Calculated properties

[HSE06] Si2N2O on (001) silicon, N atom (bonded to 3 Si at 1.74 to 1.80 Å; 1.5 Å from the defect's centre; 4.6 Å into the amorphous Si2N2O from the interface) at an N vacancy (charge +1; 4.6 Å into the amorphous Si2N2O from the interface) in a stack (remark: one small model of the interface): ground-state intrinsic atomic orbital charge q_IAO of N = -1.09 e
[HSE06] Si4O5N2 on (001) silicon, N atom (bonded to 3 Si at 1.70 to 1.72 Å; 4.7 Å from the defect's centre; 3.7 Å into the amorphous Si4O5N2 from the other interface) at interstitial H (charge -1; 4.2 Å into the amorphous Si4O5N2 from the interface) in a stack (remark: one small model of the interface): ground-state intrinsic atomic orbital charge q_IAO of N = -1.18 e